Calculated properties

PBE+D3(BJ) gives an atomically thin sheet of BiSbTe₃ (C2/m, No. 12) (2-layer) a hole mass (harmonic mean over directions) of 0.200 m_e. GGA-PBE gives Ge₄SnSiN₈ (P1, No. 1) (remark: doubtful) a hole mass (harmonic mean over directions) of 1.435 m_e. DFT-LDA gives Pt₂Ti₂GeSi (R3m, No. 160) a hole mass (harmonic mean over directions) of 0.704 m_e. r2SCAN meta-GGA gives fluorite-type SrF₂ a hole mass (harmonic mean over directions) of 2.285 m_e. r2SCAN meta-GGA gives GaAlCdS₄ (C2, No. 5) (remark: doubtful) a hole mass (harmonic mean over directions) of 0.710 m_e. GGA-PBEsol gives Cs2BrI (P4/mmm) (remark: doubtful) a hole mass (harmonic mean over directions) of 1.096 m_e. GGA-PBEsol predicts that Mg₃Sb₂ (Pn3̄m, No. 224) (remark: doubtful) has a hole mass (harmonic mean over directions) of 0.334 m_e. Measurements on Mg3Sb2 (hexagonal, P-3m1) find a hole mass of 0.57 m_e (density-of-states). GGA-PBEsol gives Be2ZnCdO4 (Pm) (remark: doubtful) a hole mass (harmonic mean over directions) of 0.940 m_e. rVV10 predicts that SnGeF₄ (P2₁, No. 4) has a hole mass (harmonic mean over directions) of 3.012 m_e. GGA-PBEsol gives Hf6ZrTiO16 (Amm2) (remark: doubtful) a hole mass (harmonic mean over directions) of 1.645 m_e. PBE+D3 gives BiSbSe₂Te (R3m, No. 160) a hole mass (harmonic mean over directions) of 0.125 m_e. GGA-PBEsol gives GeSn₂SiO₈ (P2/m, No. 10) a hole mass (harmonic mean over directions) of 1.371 m_e, a shear modulus (Hill average) of 115.3 GPa, a Young's modulus (Hill average) of 295.4 GPa, a highest zone-centre vibration of the computed cell of 835.2 cm⁻¹ and an energy of mixing from GeSi3O8 and GeSn3O8 in the P2/m structure of 65.59 meV/atom. rev-vdW-DF2 predicts that a sheet of NiTiCl6 (R3) (1 layer) (remark: doubtful) has a hole mass (harmonic mean over directions) of 4.103 m_e. GGA-PBE predicts that Sc₂O₃ (Pbcn, No. 60) (remark: doubtful) has a hole mass (harmonic mean over directions) of 1.385 m_e. DFT-LDA predicts that ZrHf₄S₁₀ (C2/m, No. 12) has a hole mass (harmonic mean over directions) of 0.615 m_e. GGA-PBEsol predicts that ZnBeGe₂As₂P₂ (C2, No. 5) has a hole mass (harmonic mean over directions) of 0.182 m_e, a shear modulus (Hill average) of 51.00 GPa, a Young's modulus (Hill average) of 126.0 GPa, a highest zone-centre vibration of the computed cell of 547.0 cm⁻¹, an energy of mixing from ZnGeAsP and BeGeAsP in the I212121 structure of 8.100 meV/atom and a Poisson's ratio (Hill average) of 0.236.